Simulation summary

- Ba2ScO3Cl (P4/nmm): DFT (r2SCAN) elastic constant C11 139 GPa, elastic constant C12 66.6 GPa, elastic constant C13 41.3 GPa, elastic constant C33 92.6 GPa, elastic constant C44 31.1 GPa, elastic constant C66 71.8 GPa
- SrCaAg2Sb2 (P-3m1): r2SCAN+rVV10 elastic constant C11 127 GPa, elastic constant C12 50.2 GPa, elastic constant C13 24.4 GPa, elastic constant C33 58.7 GPa, elastic constant C44 27.3 GPa, elastic constant C14 5.8 GPa
- Y2Sc2In2O (I4/mmm): DFT (r2SCAN) elastic constant C11 150 GPa, elastic constant C12 60.9 GPa, elastic constant C13 36.6 GPa, elastic constant C33 140 GPa, elastic constant C44 39.4 GPa, elastic constant C66 85.9 GPa
- BeCdGe2As4 (I-4): DFT (r2SCAN) elastic constant C16 0.5 GPa